Computed values

With transition-state theory with Eckart tunneling on PBE0-D3(BJ)//ωB97X-D3(BJ), we obtain for the bimolecular gas-phase abstraction step CH<sub>3</sub> + Hf(CH<sub>3</sub>O)<sub>4</sub> → CH<sub>4</sub> + Hf(CH<sub>3</sub>O)<sub>3</sub>(HCHO) (remark: not checked against measurements) a log10 of the high-pressure-limit rate constant (cm³ molecule⁻¹ s⁻¹) at 100 °C of -15.8, a log10 of the high-pressure-limit rate constant (cm³ molecule⁻¹ s⁻¹) at 200 °C of -15.2, a log10 of the high-pressure-limit rate constant (cm³ molecule⁻¹ s⁻¹) at 300 °C of -14.7 and a log10 of the high-pressure-limit rate constant (cm³ molecule⁻¹ s⁻¹) at 400 °C of -14.3. Calculations on the vapor-phase conversion of MoH(O)<sub>2</sub>Cl and SiH<sub>4</sub> into MoH<sub>2</sub>(O)<sub>2</sub> and SiH<sub>3</sub>Cl by exchange of ligands with transition-state theory with Eckart tunneling on ωB97M-V//ωB97X-D3(BJ) (remark: not checked against measurements) yield a log10 of the high-pressure-limit rate constant (cm³ molecule⁻¹ s⁻¹) at 100 °C of -25.6, a log10 of the high-pressure-limit rate constant (cm³ molecule⁻¹ s⁻¹) at 200 °C of -23.0, a log10 of the high-pressure-limit rate constant (cm³ molecule⁻¹ s⁻¹) at 300 °C of -21.3 and a log10 of the high-pressure-limit rate constant (cm³ molecule⁻¹ s⁻¹) at 400 °C of -20.0. With transition-state theory with Eckart tunneling on PBE0-D3(BJ)//ωB97X-D3(BJ), we obtain for the protonolysis reaction SiCl(CH<sub>3</sub>)<sub>3</sub>(g) + PH<sub>3</sub>(g) → CH<sub>3</sub>Si(CH<sub>3</sub>)<sub>2</sub>PH<sub>2</sub>(g) + HCl(g) (remark: the same calculation in ωB97M-V missed its lab check on rates) a log10 of the high-pressure-limit rate constant (cm³ molecule⁻¹ s⁻¹) at 100 °C of -32.2, a log10 of the high-pressure-limit rate constant (cm³ molecule⁻¹ s⁻¹) at 200 °C of -28.2, a log10 of the high-pressure-limit rate constant (cm³ molecule⁻¹ s⁻¹) at 300 °C of -25.6 and a log10 of the high-pressure-limit rate constant (cm³ molecule⁻¹ s⁻¹) at 400 °C of -23.8. With transition-state theory with Eckart tunneling on r2SCAN-D4//ωB97X-D3(BJ), we obtain for the protonolysis reaction WCl<sub>3</sub>F<sub>2</sub>(g) + HF(g) → WCl<sub>2</sub>F<sub>3</sub>(g) + HCl(g) (remark: the same calculation in ωB97M-V missed its lab check on rates; overstated, as the saddle lies below the reactants; strong spin-orbit coupling is left out) a log10 of the high-pressure-limit rate constant (cm³ molecule⁻¹ s⁻¹) at 100 °C of -9.4, a log10 of the high-pressure-limit rate constant (cm³ molecule⁻¹ s⁻¹) at 200 °C of -9.9, a log10 of the high-pressure-limit rate constant (cm³ molecule⁻¹ s⁻¹) at 300 °C of -10.4 and a log10 of the high-pressure-limit rate constant (cm³ molecule⁻¹ s⁻¹) at 400 °C of -10.7. Calculations on the gas-phase silylation Ru(C2H5)Cp(CO)2 + SiH2Cl2 → Ru(SiHCl2)Cp(CO)2 + C2H6 with transition-state theory with Eckart tunneling on PBE0-D3(BJ)//ωB97X-D3(BJ) (remark: not checked against measurements; part of the path wasn't followed, so the barrier may be higher; a lower saddle may exist) yield a log10 of the high-pressure-limit rate constant (cm³ molecule⁻¹ s⁻¹) at 100 °C of -36.9, a log10 of the high-pressure-limit rate constant (cm³ molecule⁻¹ s⁻¹) at 200 °C of -32.4, a log10 of the high-pressure-limit rate constant (cm³ molecule⁻¹ s⁻¹) at 300 °C of -29.4 and a log10 of the high-pressure-limit rate constant (cm³ molecule⁻¹ s⁻¹) at 400 °C of -27.3. With transition-state theory with Eckart tunneling on ωB97M-V//ωB97X-D3(BJ), we obtain for the vapor-phase conversion of Ta(CH<sub>3</sub>O)<sub>5</sub> and SiH<sub>2</sub>Cl<sub>2</sub> into Ta(CH<sub>3</sub>O)<sub>4</sub>Cl and SiH<sub>2</sub>ClOCH<sub>3</sub> by exchange of ligands (remark: not checked against measurements; overstated, as the saddle lies below the reactants) a log10 of the high-pressure-limit rate constant (cm³ molecule⁻¹ s⁻¹) at 100 °C of -12.0, a log10 of the high-pressure-limit rate constant (cm³ molecule⁻¹ s⁻¹) at 200 °C of -13.0, a log10 of the high-pressure-limit rate constant (cm³ molecule⁻¹ s⁻¹) at 300 °C of -13.6 and a log10 of the high-pressure-limit rate constant (cm³ molecule⁻¹ s⁻¹) at 400 °C of -14.0. Calculations on the gas-phase ligand exchange Mo((CH3)3CN)2Cl2 + AlH3 → MoH((CH3)3CN)2Cl + AlH2Cl with transition-state theory with Eckart tunneling on r2SCAN-D4//ωB97X-D3(BJ) (remark: not checked against measurements; in ωB97M-V at 300 °C it's limited by collisions, so only an upper bound; overstated, as the saddle lies below the reactants; the pair may be trapped as a complex) yield a log10 of the high-pressure-limit rate constant (cm³ molecule⁻¹ s⁻¹) at 100 °C of -9.4, a log10 of the high-pressure-limit rate constant (cm³ molecule⁻¹ s⁻¹) at 200 °C of -9.3, a log10 of the high-pressure-limit rate constant (cm³ molecule⁻¹ s⁻¹) at 300 °C of -9.3 and a log10 of the high-pressure-limit rate constant (cm³ molecule⁻¹ s⁻¹) at 400 °C of -9.2. With transition-state theory with Eckart tunneling on PBE0-D3(BJ)//ωB97X-D3(BJ), we obtain for the gas-phase protolysis SiF(OCH3)3 + CH3OH → Si(OCH3)4 + HF (remark: the same calculation in ωB97M-V missed its lab check on rates) a log10 of the high-pressure-limit rate constant (cm³ molecule⁻¹ s⁻¹) at 100 °C of -28.0, a log10 of the high-pressure-limit rate constant (cm³ molecule⁻¹ s⁻¹) at 200 °C of -25.2, a log10 of the high-pressure-limit rate constant (cm³ molecule⁻¹ s⁻¹) at 300 °C of -23.4 and a log10 of the high-pressure-limit rate constant (cm³ molecule⁻¹ s⁻¹) at 400 °C of -22.1. With transition-state theory with Eckart tunneling on PW6B95-D3(BJ)//ωB97X-D3(BJ), we obtain for the gas-phase ligand exchange Ni(dmap)2 + Si2H6 → NiH(dmap) + CH3N(CH3)CH2CH(CH3)OSiH2SiH3 (dmap: 1-dimethylamino-2-propoxide) (remark: not checked against measurements; needs a change of spin, so may be far slower; a path in another spin may be far faster) a log₁₀ k<sub>∞</sub> at 100 °C (triplet PES, k<sub>∞</sub> in cm³ molec⁻¹ s⁻¹) of -17.7, a log₁₀ k<sub>∞</sub> at 200 °C (triplet PES, k<sub>∞</sub> in cm³ molec⁻¹ s⁻¹) of -15.6, a log₁₀ k<sub>∞</sub> at 300 °C (triplet PES, k<sub>∞</sub> in cm³ molec⁻¹ s⁻¹) of -15.2 and a log₁₀ k<sub>∞</sub> at 400 °C (triplet PES, k<sub>∞</sub> in cm³ molec⁻¹ s⁻¹) of -15.0. With transition-state theory with Eckart tunneling on r2SCAN-D4//ωB97X-D3(BJ), we obtain for the gas-phase abstraction step [Ir(EtCp)(CO)2] + NH<sub>2</sub> → [Ir(cyclo[C(CHCH<sub>3</sub>)CHCHCHCH])(CO)<sub>2</sub>] + NH<sub>3</sub> (remark: not checked against measurements) a log10 of the high-pressure-limit rate constant (cm³ molecule⁻¹ s⁻¹) at 100 °C of -13.2, a log10 of the high-pressure-limit rate constant (cm³ molecule⁻¹ s⁻¹) at 200 °C of -13.2, a log10 of the high-pressure-limit rate constant (cm³ molecule⁻¹ s⁻¹) at 300 °C of -13.2 and a log10 of the high-pressure-limit rate constant (cm³ molecule⁻¹ s⁻¹) at 400 °C of -13.1. Calculations on the protonolysis reaction NbCl<sub>5</sub>(g) + HBr(g) → NbBrCl<sub>4</sub>(g) + HCl(g) with transition-state theory with Eckart tunneling on CCSD(T)//ωB97X-D3(BJ) (remark: the same calculation in ωB97M-V missed its lab check on rates; its basis overbinds saddles with such heavy atoms, so the barrier is probably too low) yield a log10 of the high-pressure-limit rate constant (cm³ molecule⁻¹ s⁻¹) at 100 °C of -16.1, a log10 of the high-pressure-limit rate constant (cm³ molecule⁻¹ s⁻¹) at 200 °C of -15.5, a log10 of the high-pressure-limit rate constant (cm³ molecule⁻¹ s⁻¹) at 300 °C of -15.0 and a log10 of the high-pressure-limit rate constant (cm³ molecule⁻¹ s⁻¹) at 400 °C of -14.6. With transition-state theory with Eckart tunneling on PBE0-D3(BJ)//ωB97X-D3(BJ), we obtain for the gas-phase reaction Hf(CH3O)(MeCp)2(CH3) + HOSiH2OSiH2OH → Hf(OSiH2OSiH2OH)(CH3O)(MeCp)(CH3) + MeCpH (path: direct proton transfer from the second OH; second reactant: a molecular model of a pair of neighbouring silanols; surface modeled: silica; MeCpH: 1-methylcyclopentadiene) (remark: not checked against measurements; part of the path wasn't followed, so the barrier may be higher) a log10 of the high-pressure-limit rate constant (cm³ molecule⁻¹ s⁻¹) at 100 °C of -19.7, a log10 of the high-pressure-limit rate constant (cm³ molecule⁻¹ s⁻¹) at 200 °C of -19.3, a log10 of the high-pressure-limit rate constant (cm³ molecule⁻¹ s⁻¹) at 300 °C of -19.0 and a log10 of the high-pressure-limit rate constant (cm³ molecule⁻¹ s⁻¹) at 400 °C of -18.7.